{"formula": "GdVO3", "sg": "P-1", "xc": "r²SCAN+U and HSE06", "high-frequency dielectric constant": 4.45, "ionic dielectric constant": 12.8, "refr. index": 2.11, "refractive index anisotropy (Δn)": 0.111, "normal-incidence reflectivity from ε_∞": 0.127, "electronic part of the polarisability (α_el) [Å³ per formula unit]": 8.02}
{"formula": "CdZnSeS", "sg": "P3m1", "xc": "HSE06", "high-frequency dielectric constant": 5.53, "refr. index": 2.35, "refractive index anisotropy (Δn)": 0.031, "normal-incidence reflectivity from ε_∞": 0.163, "electronic part of the polarisability (α_el) [Å³ per formula unit]": 13.8}
{"formula": "LaVN3", "sg": "P1", "xc": "r2SCAN", "high-frequency dielectric constant": 10.4, "ionic dielectric constant": 16.8, "refr. index": 3.22, "refractive index anisotropy (Δn)": 0.442, "normal-incidence reflectivity from ε_∞": 0.277, "electronic part of the polarisability (α_el) [Å³ per formula unit]": 11.6}
{"formula": "Mg2InNbO6", "sg": "R3", "xc": "HSE06", "high-frequency dielectric constant": 3.97, "refr. index": 1.99, "refractive index anisotropy (Δn)": 0.032, "normal-incidence reflectivity from ε_∞": 0.110, "electronic part of the polarisability (α_el) [Å³ per formula unit]": 13.3}
{"formula": "Mg2Se3O8", "sg": "C2/c", "xc": "HSE06", "high-frequency dielectric constant": 3.01, "refr. index": 1.73, "refractive index anisotropy (Δn)": 0.265, "normal-incidence reflectivity from ε_∞": 0.072, "electronic part of the polarisability (α_el) [Å³ per formula unit]": 18.0}
{"formula": "La2ZnMnO6", "sg": "C2/m", "xc": "HSE06", "high-frequency dielectric constant": 5.31, "refr. index": 2.30, "refractive index anisotropy (Δn)": 0.045, "normal-incidence reflectivity from ε_∞": 0.156, "electronic part of the polarisability (α_el) [Å³ per formula unit]": 16.6}
{"formula": "AlVSbO6", "sg": "P4_2nm", "xc": "r²SCAN+U and HSE06", "high-frequency dielectric constant": 4.69, "ionic dielectric constant": 16.2, "refr. index": 2.17, "refractive index anisotropy (Δn)": 0.127, "normal-incidence reflectivity from ε_∞": 0.136, "electronic part of the polarisability (α_el) [Å³ per formula unit]": 11.9}
{"formula": "Mg2Ga2Se2S3", "sg": "P-3m1", "xc": "r²SCAN and r²SCAN+rVV10", "high-frequency dielectric constant": 5.60, "ionic dielectric constant": 4.55, "refr. index": 2.37, "refractive index anisotropy (Δn)": 0.089, "normal-incidence reflectivity from ε_∞": 0.165, "electronic part of the polarisability (α_el) [Å³ per formula unit]": 27.7}